First-principles data

| compound | symmetry | theory | result |
|---|---|---|---|
| Rh(BF4)F2 | C2/m | r2SCAN | density 3.74 g/cm³; energy above competing phases 38 meV/atom; cohesive energy 4.48 eV/atom |
| BiO4Tl | I41md, #109 | r2SCAN | density 9.29 g/cm³; energy above competing phases 67 meV/atom; cohesive energy 3.43 eV/atom; states at Fermi level 0.17 per eV per atom |
| SrGaO | C2/m | r2SCAN | density 5.08 g/cm³; energy above competing phases 111 meV/atom; cohesive energy 4.38 eV/atom; states at Fermi level 0.13 per eV per atom |
| SiTa | Cmme, #67 | r2SCAN | density 11.29 g/cm³; energy above competing phases 360 meV/atom; cohesive energy 6.53 eV/atom; states at Fermi level 0.58 per eV per atom |
| MoSr3Te5 | P63/mcm, #193 | r2SCAN | density 5.87 g/cm³; energy above competing phases 184 meV/atom; cohesive energy 3.76 eV/atom; states at Fermi level 0.06 per eV per atom |
| AlCo2W3 | P4/mmm, #123 | r2SCAN | density 14.15 g/cm³; energy above competing phases 209 meV/atom; cohesive energy 6.13 eV/atom; states at Fermi level 0.40 per eV per atom |
| Al2As4CdGe | I-4, #82 | r²SCAN+rVV10 | density 4.71 g/cm³; cohesive energy 3.48 eV/atom |
| Ag2HfO5V | R-3, #148 | r²SCAN+U | density 5.88 g/cm³; energy above competing phases 70 meV/atom; states at Fermi level 0.04 per eV per atom |